Within EAM (force field), Cu2Ta [I4/mmm, #139] (remark: without LO-TO splitting) is found to have a highest zone-center phonon frequency of 232 cm-1.
Cd5S2Te3 [I-4m2] was studied in Stillinger-Weber (force field) (remark: without LO-TO splitting), where its highest zone-center phonon frequency equals 366 cm-1.
Within HISS, full-Heusler Co2GeMn (at 7.5 GPa) (remark: doubtful: the run may have ended in a false, metastable or unconverged electronic or spin state; without LO-TO splitting) is found to have a highest zone-center phonon frequency of 310 cm-1.
Within DFT-HSE06, AlIrMoW [F-43m, #216] (remark: without LO-TO splitting) is found to have a highest zone-center phonon frequency of 319 cm-1.
ordered Mg0.2Hg0.4Zn0.4Te [Imm2, #44] was studied in DFT-PBEsol (remark: without LO-TO splitting), where its highest zone-center phonon frequency equals 277 cm-1.
Cl2INa [C2/c, #15] (-1% biaxial strain in the (001) plane) was studied in PBE0 (remark: without LO-TO splitting), where its highest zone-center phonon frequency equals 273 cm-1.
Li4RaSb2 [R-3m, #166] was studied in HSEsol (remark: without LO-TO splitting), where its highest zone-center phonon frequency equals 369 cm-1.
InS2Sc [R-3m, #166] was studied in DFT (LDA) (remark: without LO-TO splitting), where its highest zone-center phonon frequency equals 325 cm-1.